DFT results

Q: What does r2SCAN ΔSCF on r2SCAN+rVV10 geometries give for a Nb atom (bonded to 5 Cl, and to O of the surface) of intact adsorbed NbCl5 on amorphous Al₂O₃ with 7.2 OH groups/nm² (areal coverage of 0.90 per square nanometer) (remark: not checked against measurements; one small patch, and a learned potential made the glass; the surface is metastable, as it has a lower form; less sure for a transition metal in a compound)?
A: The Nb 3d5/2 XPS shift due to initial-state effects, relative to Nb with 5 bonded Cl neighbors in NbCl₅ vapor is -0.60 eV.